DFT results

Crystal & Space group & Theory & Magnetic moment [μB/atom] \\
\hline
Y8GaAl2 & C2/m & DFT-r2SCAN & 0.1 \\